First-principles data

Crystal; Symmetry; Functional; Remark; Result
Cu3Sr2O4Cl2; I4/mmm; r²SCAN+U; -; magnetization 0.062 T
Ni2SrGeAs; I4mm; DFT (r2SCAN); -; "Sr 4d partial density of states at the Fermi level per eV per Sr atom 0.43; Ni 3d partial density of states at the Fermi level per eV per Ni atom 0.79; Ge 4s partial density of states at the Fermi level per eV per Ge atom 0.043; Ge 4p partial density of states at the Fermi level per eV per Ge atom 0.41; As 4s partial density of states at the Fermi level per eV per As atom 0.039; As 4p partial density of states at the Fermi level per eV per As atom 0.43"
Tl3LaTb2Se6; C2/m; hybrid DFT (HSE06); 4f levels left out; "theoretical minimum vertical gap between the valence and conduction bands 2.26 eV; theoretical band gap with SOC 1.79 eV; theoretical min. direct gap (incl. SOC) 2.09 eV"
AgYAs2; I4/mmm; DFT (r2SCAN); -; product of resistivity and electron mean free path along the least favourable axis 251 ×10⁻¹⁶ Ω m²
Al3Nb4Ti2C3; C2/c; DFT (r2SCAN); -; "Vzz(Ti) 1.56 ×10²¹ V/m²; titanium electric field gradient (EFG) asymmetry parameter 0.25; magnitude of the Ti quadrupole coupling constant 9.33 MHz; max. NQR freq. (Ti) 1.99 MHz"
CsV3O12Se2; P63; DFT (r2SCAN); -; "energy above the convex hull 0.0 meV/atom; cohesive energy per atom 4.95 eV atom⁻¹; ρ 4.09 g/cm³"
Mg2SrGeSi; I4mm; DFT (r2SCAN); -; "first-neighbor distance r(Ge–Si) 2.51 Å; first-neighbor distance r(Mg–Si) 2.73 Å; first-neighbor distance r(Sr–Ge) 3.42 Å"
Ba2AgAu3Ge4; P-4m2; DFT (r2SCAN); -; theoretical band-gap energy 0.0 eV
CuInSnSe4; I-4; r²SCAN+rVV10 shifted to the HSE06 gap; -; "theoretical E_onset − Eg 0.02 eV; absorption threshold for vertical transitions at α = 10 μm⁻¹ 2.12 eV; α_direct at λ = 589 nm 9.6 per μm; maximum theoretical PV efficiency for a 0.5-micrometer-thick absorber (direct absorption only) 31.7 %"
Tl2TmNpSe4; P2/m; r²SCAN+rVV10; -; μ_net without 4f moments 0.00 μB per formula unit
NiFe6V5; Immm; DFT (r2SCAN); -; "avg. Bader charge (V) 0.82 e; avg. Bader charge (Fe) -0.59 e; avg. Bader charge (Ni) -0.54 e"
Ta5VMo4; P4/mmm; DFT (r2SCAN); metallic, and in good metals electrons carry most of the heat; "B/G 2.95; longitudinal sound velocity 4.76 km/s; shear sound velocity 2.30 km/s; mean sound velocity vm 2.59 km/s; Debye temperature TD 302 K; minimum lattice thermal conductivity κ_min 0.80 W m⁻¹ K⁻¹"